DFT results

GaN(0001) with three Cl for every four top Ga atoms, one impact of a neutral 50 eV Ar atom, incident along the normal, on a line that passes 1.65 Å from Cl 1.8 Å above the top and 1.91 Å from Cl 1.8 Å above the top, slab at 0 K, at the moment of the greatest force on the projectile / PBEsol on r2SCAN geometries (remark: not checked against measurements; one trajectory, not a mean) / potential energy change ΔE$_{pot}$ from the resting slab and far-off projectile 24.09 eV
Rh(s) growth from the gas-phase reactants Rh(CH$_{2}$CHCH$_{2}$)(CO)$_{2}$ + 3 HCOOH with 8 CO and 11/2 H$_{2}$ as gaseous by-products / optB88-vdW//rev-vdW-DF2 (remark: this method missed its lab check, putting depositions too far uphill) / ΔE$_{el}$ for the reaction 7.89 eV / thermodynamic driving force as ΔG of reaction at 200 °C, each gas at 1 bar 0.33 eV / thermodynamic driving force as ΔG of reaction at 300 °C, each gas at 1 bar -0.95 eV / thermodynamic driving force as ΔG of reaction at 400 °C, each gas at 1 bar -2.22 eV
dried amorphous SiO2, with strained, exposed Si and 1.4 free OH per nm², C atom (bonded to H, 2 C and Co; one of 5 alike) of intact adsorbed CoCp(CO)2, coverage 0.69 per nm² / r2SCAN ΔSCF on r2SCAN+rVV10 geometries (remark: its lab check passed, but had no case like this; one small patch, and a learned potential made the glass; the surface is metastable, as it has a lower form; at best metastable, as a reacted form is lower) / C 1s BE (vs. E$_{vac}$ of the adsorbate-free surface, one-point calibration to experiment) 291.74 eV
a-InGaZnO (In:Ga:Zn = 3:2:1), In atom (neighbours O at 2.12, 2.13, 2.13, 2.17 and 2.18 Å; nearest metal Zn at 2.99 Å; 2.37 Å from the defect) at an O vacancy (charge +2; the missing O was bonded to 2 In and 1 Ga; nearest metals Ga at 2.1 Å, In at 2.4 Å, In at 2.4 Å, In at 3.5 Å and Ga at 3.7 Å) / LAK on r2SCAN geometries (remark: such values missed their lab check, which had only other elements; a learned potential made the glass) / ¹¹⁵In C_Q 181 MHz / η (EFG) 0.66